Ca2 Ge7 O16 in P-4b2 / DFT (r2SCAN) (remark: no self-trapped carrier was found) / self-trapping energy of the electron polaron: 0.00 eV / electron self-trapping energy at a metal or metalloid site: 0.00 eV
Ge1 In1 O10 Ti1 Tl3 in Pmn21 / DFT (r2SCAN) (remark: no self-trapped carrier was found) / self-trapping energy of the electron polaron: 0.00 eV
Ca1 O4 Ta2 in Pbcm / DFT (r2SCAN) (remark: no self-trapped carrier was found) / self-trapping energy of the electron polaron: 0.00 eV
κ-gallia in Pna21 / DFT (r2SCAN) (remark: no self-trapped carrier was found) / self-trapping energy of the electron polaron: 0.00 eV
Cs1 O12 P3 Ti2 in R-3c / DFT (r2SCAN) / self-trapping energy of the electron polaron: 0.68 eV / electron polaron level below the CBM: 1.56 eV
orthorhombic lutetium molybdate / DFT (r2SCAN) / self-trapping energy of the electron polaron: 0.71 eV / electron polaron level below the CBM: 1.82 eV / electron self-trapping energy at a metal or metalloid site: 0.71 eV
Al15 Lu17 O48 in P-1 / DFT (r2SCAN) / self-trapping energy of the electron polaron: 0.90 eV / electron polaron level below the CBM: 2.36 eV / Lu-centered electron polaron level depth: 2.36 eV
Ca1 F6 Hg1 Rb2 in P21/c / DFT (r2SCAN) / self-trapping energy of the electron polaron: 1.25 eV / electron polaron level below the CBM: 3.04 eV / electron self-trapping energy at a metal or metalloid site: 1.25 eV
Na3NbO4 (trisodium niobate) in C2/m / DFT (r2SCAN) / self-trapping energy of the electron polaron: 0.79 eV / electron polaron level below the CBM: 1.91 eV / Nb-centered electron polaron level depth: 1.91 eV
B1 O3 Pb1 in R-3 / DFT (r2SCAN) / self-trapping energy of the electron polaron: 0.55 eV / electron polaron level below the CBM: 1.58 eV
HfMo2O8 in P213 / DFT (r2SCAN) / self-trapping energy of the electron polaron: 0.69 eV / electron polaron level below the CBM: 1.75 eV / Mo-centered electron polaron level depth: 1.75 eV
Ca3TeO6 in Ia-3 / DFT (r2SCAN) (remark: no self-trapped carrier was found) / self-trapping energy of the electron polaron: 0.00 eV / electron self-trapping energy at a metal or metalloid site: 0.00 eV
K2MoO4 (potassium molybdate(VI)) in C2/m / DFT (r2SCAN) / self-trapping energy of the electron polaron: 0.99 eV / electron polaron level below the CBM: 2.27 eV / Mo-centered electron polaron level depth: 2.27 eV
β-YDS / DFT (r2SCAN) (remark: no self-trapped carrier was found) / self-trapping energy of the electron polaron: 0.00 eV
double perovskite barium indium niobate / DFT (r2SCAN) / self-trapping energy of the electron polaron: 0.54 eV / electron polaron level below the CBM: 1.41 eV
O6 Tl2 W1 in P321 / DFT (r2SCAN) (remark: no self-trapped carrier was found) / self-trapping energy of the electron polaron: 0.00 eV
Ag1 Au2 Li1 O6 Ti2 in C2/m / DFT (r2SCAN) (remark: no self-trapped carrier was found) / self-trapping energy of the electron polaron: 0.00 eV
O24 Sn5 V6 in P1 / DFT (r2SCAN) / self-trapping energy of the electron polaron: 0.88 eV / electron polaron level below the CBM: 1.96 eV / V-centered electron polaron level depth: 1.96 eV
ilmenite-type sodium niobium oxide / DFT (r2SCAN) / self-trapping energy of the electron polaron: 0.74 eV / electron polaron level below the CBM: 1.98 eV / Nb-centered electron polaron level depth: 1.98 eV
TiSnO3 in R-3 / r2SCAN+rVV10 / self-trapping energy of the electron polaron: 0.38 eV / electron polaron level below the CBM: 1.03 eV
CuMgBeAlS4 in Pc / DFT (r2SCAN) / self-trapping energy of the electron polaron: 0.03 eV / electron polaron level below the CBM: 1.23 eV
Al2 Mo1 O6 in P42/mnm / DFT (r2SCAN) / self-trapping energy of the electron polaron: 0.27 eV / electron polaron level below the CBM: 1.05 eV
O5 Pb2 Si1 in C2/c / DFT (r2SCAN) / self-trapping energy of the electron polaron: 0.73 eV / electron polaron level below the CBM: 1.69 eV
Ca2As2O7 in P-1 / DFT (r2SCAN) / self-trapping energy of the electron polaron: 0.85 eV / electron polaron level below the CBM: 3.14 eV / electron self-trapping energy at a metal or metalloid site: 0.85 eV